Calculated properties

With optB88-vdW, we obtain for the (100) GeLaTa surface (P4/nmm, No. 129) (film 6.1 angstroms in thickness) a computed energy gap of 0.00 eV.
Calculations on the (010) surface of M-type GdTaO4 (C2/c) (16.5 Å film) with HSE06 yield an ionization potential (IP) of 8.06 eV.
Calculations on the (110) CrFeSiV surface (F-43m, No. 216) (film 4.0 angstroms in thickness) with PBEsol (remark: doubtful) yield a mean NN distance of 2.330 angstrom, a film thickness (nucleus to nucleus) of 2.127 angstrom and a minimum distance between any two atoms of 2.301 angstrom.
Calculations on the (100) GaIn2SeTe2 surface (I4mm, No. 107) (film 4.2 angstroms in thickness) with HISS (remark: doubtful: it includes the strain energy of another functional's geometry) yield a specific surface energy of 0.13 J m-2.
With r2SCANh, we obtain for a neutral P vacancy (site 1 of 7) in In3GaAl3P7 (Cm) (42-atom cell) a largest single-site spin moment (m_max) of 0.118 Bohr magnetons.
Calculations on a neutral Ni-on-Ag antisite in Ni4AgAl5 (P4/mmm) (40-atom cell) with r2SCAN yield a mean density of states in a window of roughly ±0.4 eV centred on EF of 0.365 states/eV per atom.
With LDA, we obtain for the (0001) Ge2Ni3 surface (R-3m, No. 166) (film 12.2 angstroms in thickness) a work function Φ of 4.80 eV.
Calculations on the (001) facet of AlP (aluminum monophosphide) (P42/mnm, No. 136) (film 11.7 angstroms in thickness) with HSE06 yield a specific surface energy of 0.92 J m-2.
With r2SCAN+D3(BJ), we obtain for lanthanum incorporated on the calcium sublattice (6-fold site) in Ca4O6Pd (R-3c, No. 167) (1 of 16 replaced) a ΔE_sub of 0.19 eV.
Calculations on the (11-20) CdS2Te2Zn3 surface (P3m1, No. 156) (film 8.3 angstroms in thickness) with HSE06 yield a computed energy gap of 2.57 eV.
Calculations on the (10-10) AsIn3P2 surface (P63mc, No. 186) (film 7.3 angstroms in thickness) with HSEsol yield a computed energy gap of 1.62 eV.
Calculations on lead incorporated on the titanium sublattice (site 1 of 4) in HfN7Ti4Zr2 (R3m, No. 160) (with 25% lead) with MGGAC yield a mean density of states in a window of roughly ±0.4 eV centred on EF of 0.269 states/eV per atom.
Calculations on the (010) Sc6SnZn5 surface (Cmmm, No. 65) (film 7.1 angstroms in thickness) with HSEsol yield a computed energy gap of 0.00 eV.
Calculations on sulfur incorporated on the oxygen sublattice in ilmenite-type lithium metaniobate (1 of 24 replaced) with r2SCAN yield a length of lattice vector a of 5.255 angstrom, a c of 14.49 angstrom, an avg. dopant–NN distance (4 neighbors) of 2.400 angstrom and a relative change in volume per atom of 3.876 %.
Calculations on a neutral silver vacancy in Ag2CaZn2 (I4/mmm, No. 139) (25-atom supercell) with LDA yield a mean density of states in a window of roughly ±0.4 eV centred on EF of 0.455 states/eV per atom.
Calculations on the (11-20) ordered In0.25Al0.75N surface (R3m, No. 160) (film 6.4 angstroms in thickness) with r2SCAN yield an ionization potential (IP) of 5.49 eV.
Calculations on rhenium incorporated on the ruthenium sublattice in Ba3NiO9Ru2 (P-3m1, No. 164) (1 of 4 replaced) with r2SCAN (remark: not the ground state; doubtful) yield a ΔE_sub of -2.57 eV.
With PBEsol, we obtain for niobium incorporated on the selenium sublattice in Br3Gd5O10Se2 (C2/m, No. 12) (1 of 4 replaced) a ΔE_sub of -3.35 eV.
With rVV10, we obtain for the (010) Al4As3InSb2 surface (Cm, No. 8) (film 4.2 angstroms in thickness) an ionization potential (IP) of 5.36 eV.
With r2SCAN, we obtain for the (010) AsGa3NP surface (Imm2, No. 44) (film 5.5 angstroms in thickness) an ionization potential (IP) of 4.87 eV.
Calculations on tin incorporated on the germanium sublattice in GeS2 (germanium disulphide) (P42/nmc, No. 137) (1 of 8 replaced) with rVV10 yield a ΔE_sub of 0.03 eV.
Calculations on ordered Ta0.5Nb1.5O5 (Pm, No. 6) with PBEsol yield an atomic volume of 17.3 Å³/atom.
Calculations on neutral antisite phosphorus on the germanium sublattice in tetragonal germanium monophosphide (I4mm, No. 107) (32-atom supercell) with LDA yield a mean density of states in a window of roughly ±0.4 eV centred on EF of 0.246 states/eV per atom.
Calculations on the (11-20) surface of KUF6 (R-3) (3.8 Å film) with r2SCAN yield an electron affinity (EA) of 4.64 eV.
Calculations on Al2SeSn (I-42d, No. 122) with HSE03 (remark: doubtful) yield a hole eff. mass (directional harmonic avg.) of 0.491 m₀.
Calculations on the (11-20) Bi2CaLi2Na2 surface (R-3m, No. 166) (film 9.9 angstroms in thickness) with PET-OMat-S (machine-learned potential) yield a specific surface energy of 0.40 J m-2.
Calculations on a neutral boron vacancy in Al2As3B (I-4m2, No. 119) (30-atom simulation cell, with respect to the elemental phases) with SevenNet-l3i5 (machine-learned potential) yield a formation enthalpy of 0.05 eV.
With r2SCAN+D3(BJ), we obtain for a neutral native carbon interstitial in CGa4N3Zr8 (P-3m1, No. 164) (48-atom supercell) a mean density of states in a window of roughly ±0.4 eV centred on EF of 0.362 states/eV per atom.
Calculations on the (010) surface of CuIn3 (P21/m) (3.9 Å film) with HSEsol (remark: doubtful) yield a mean density of states in a window of roughly ±0.2 eV centred on EF of 0.762 states/eV per atom.
Calculations on manganese incorporated on the chromium sublattice in CrN2Nb2Ta (P4/nmm, No. 129) (1 of 8 replaced) with r2SCAN yield a length of lattice vector a of 3.070 angstrom, a c of 15.48 angstrom, an average nearest-neighbor distance at the doped site of 1.972 angstrom and a relative change in volume per atom of -0.120 %.
With HSE06, we obtain for the (100) surface of Cd2STe (Pmn21) (13.1 Å film) an electron affinity (EA) of 3.93 eV.
Calculations on a neutral Ge-on-Ga antisite (4-fold site) in Sr2Zn4Ga3Ge (C222) (30-atom cell, from the pure elements) with r2SCAN yield a formation enthalpy of 0.10 eV.